crystal & symmetry & case & functional & remark & result \\
\hline
Y$_{3}$Al$_{5}$O$_{12}$ garnet & - & beryllium substitutional on yttrium (Be$_\text{Y}$), chemical potentials referenced to the elemental phases & DFT-HSE06 & a hybrid suits this metal reservoir poorly; not checked against measurements & defect formation energy E^f for a mid-gap Fermi level 5.80 eV; favoured charge state with the Fermi energy at the middle of the band gap -1 e; formation energy in the 0 charge state with the Fermi level at the valence band maximum 7.63 eV; formation energy in the -1 charge state with the Fermi level at the valence band maximum 8.94 eV \\
amorphous Si$_{30}$B$_{8}$O$_{72}$ (borosilicate glass, 4 B : 15 Si) & - & one He atom, guest stationary in the most stable position of one cell, its centre 3.18 Å from the nearest atom of the empty glass, nearest guest–host pair He–O at 3.19 Å & r2SCAN+rVV10 & the glass is a bond-switching model & rigid-host harmonic ω$_{max}$ of the guest 80 cm^-1 \\
4H-SiC & P6$_{3}$mc & nitrogen substitutional on carbon paired with a chlorine substitutional on carbon (N$_\text{C}$–Cl$_\text{C}$), most stable geometry for each charge state & DFT-HSE06 & not checked against measurements & CTL (+1/0) referenced to the valence band edge, cell volume changed hydrostatically by -1.5% 2.572 eV; CTL (+1/0) referenced to the valence band edge, cell volume changed hydrostatically by +1.5% 2.530 eV; (+1/0) charge transition level above the VBM at -2% biaxial strain in the (001) plane 2.530 eV; (+1/0) charge transition level above the VBM at +2% biaxial strain in the (001) plane 2.371 eV; defect level E(+1/0) − E$_{v}$ in the most stable orientation, uniaxially stressed along [100] to -1% strain 2.505 eV; defect level E(+1/0) − E$_{v}$ in the most stable orientation, uniaxially stressed along [100] to +1% strain 2.514 eV \\
VAl3 & I4/mmm & D022 structure, in tension along [001], other stresses relaxed & DFT-r2SCAN & run without spin, though a magnetic state lies lower at the highest stress; past the first instability in r2SCAN & elastic strain energy per atom under a tensile strain of 32.5% 699.3 meV atom⁻¹ \\
monoclinic HfO$_{2}$ & - & nitrogen substitutional on oxygen (N$_\text{O}$), 3-coordinated O site, defect charge +4, 1 unpaired electron, N off-centre in a vacancy–interstitial-like configuration, phonon scattering by free carriers omitted, defect density 1×10²⁰ cm⁻³, directional average & HSE06 (partly with r2SCAN force constants) + T-matrix and Boltzmann transport & the same calculation in r2SCAN missed its lab check on dopants that give free carriers; the defect's scattering is probably a little low; leaves out scattering by the defect's spin or reorientation; the host's anharmonic force constants fit less well than usual & κ$_{L}$ reduction at room temperature 27 %; increase in inverse thermal conductivity at room temperature 29 m K/kW \\
amorphous Ga-Zn oxide (Ga:Zn = 1:1) & - & O atom (bonded to 3 Ga; 2.78 Å from the defect) at an O vacancy holding two H (charge +2; as one H on metal and a hydroxyl; the missing O was bonded to 2 Ga and 1 Zn; nearest metals Ga at 1.5 Å, Zn at 2.4 Å, Ga at 2.5 Å, Zn at 3.1 Å and Zn at 3.3 Å) & DFT-r2SCAN & such values missed their lab check; a learned potential made the glass & nuclear quadrupole coupling constant C_Q of ¹⁷O 6.05 MHz; EFG asymmetry parameter η 0.28 \\
gaseous BBr2OCH2CH3 & - & - & ωB97X-D3(BJ) & - & dipole moment 2.85 D \\
SiH2Cl2 adsorbed on Si-terminated MnP-type RhSi(011) (axes b < a < c) precovered with 4.4 CH2CHCH2 per nm² & - & slab area 1.58 × 10⁻¹⁴ cm² per cell & rev-vdW-DF2 & - & Cl-Si bond length of the adsorbed species 2.06 Å; Si-H bond length of the adsorbed species 1.48 Å \\
reaction Al(CH3CH(CH2)CH3)2(CH3)* → Al(CH3CH(CH2)CH3)(CH3)* + CH3CH(CH2)CH3* on Al-terminated D023-ZrAl3(110) & - & - & optB88-vdW//rev-vdW-DF2 & the same calculation in rev-vdW-DF2 missed its lab check; no saddle, as the path falls straight to the products & activation energy along the proposed path, from the adsorbed reactant 0.09 eV; highest energy on the proposed pathway, relative to the vapour-phase reactant -1.37 eV \\
surface reaction SiH(CH$_{3}$)$_{3}$_ads → Si(CH$_{3}$)$_{3}$_ads + H_ads on Ru(0001) with 11.8 × 10¹⁴ cm⁻² of preadsorbed F & - & slab area 1.02 × 10⁻¹⁴ cm² per cell & rev-vdW-DF2 & this method missed its lab check on clean surfaces' barriers; the barrier may be too high, as the path starts above the reactants' lowest state & reaction barrier measured from the adsorbed reactant 1.08 eV \\
C$_{2}$H$_{6}$* → 2 CH$_{3}$* on Al-terminated Ni$_{2}$Al$_{3}$(10$\bar{1}$1) & - & - & optB88-vdW//rev-vdW-DF2 & the same calculation in rev-vdW-DF2 missed its lab check & reaction barrier measured from the adsorbed reactant 2.20 eV; E$_{a}$,app (from the gas-phase reactant) 1.93 eV \\
diamond cubic Si & Fd$\bar{3}$m & interstitial copper paired with a substitutional tin dopant (Cu$_\text{i}$–Sn$_\text{Si}$), charge 0, spin 1/2, about C2v symmetry, nucleus: Si with 4 Si at 2.36 to 2.38 Å and 1 Cu at 2.77 Å, 2.77 Å from the atom with the most spin & PBEsol on HSE06 geometries & probably depends on the cell's size; the isotropic part lacks core polarization & A$_{iso}$(²⁹Si) -26.8 MHz; anisotropic part b of the silicon-29 hyperfine interaction (where A∥ = a + 2b) -0.10 MHz \\